{"formula": "low-cristobalite SiO₂(101) (single-silanol coverage: 4.9 nm⁻²)", "case": "band of the O-H stretch of OH bonded to Hf and Si (one mode per cell) at the reacting site after the step Hf-O-H* + GaMe3 → Hf-O-GaMe2* + CH4 (earlier: HfCl4 binds at O-H and loses Cl as HCl, then H2O replaces the grafted group's Cl with OH, releasing HCl (three times)), cell area 1.6 nm²", "xc": "rev-vdW-DF2", "remark": "such values missed their lab check in r2SCAN+rVV10; the product may have lower forms", "harmonic wavenumber [cm^-1]": 3527}